Calculated properties

compound, symmetry, case, method, result
Ga2AlB2As5, Cm, -0.5% biaxial strain in the (010) plane, AK13, hole conductivity effective mass (directional harmonic mean) 0.244 m0
InAl4As4Sb, I-4m2, +1.6% biaxial strain in the (001) plane, PBEsol, hole conductivity effective mass (directional harmonic mean) 0.169 m0; E_strained − E_unstrained 3.567 meV/atom; average in-plane stress (tensile positive) 1.408 GPa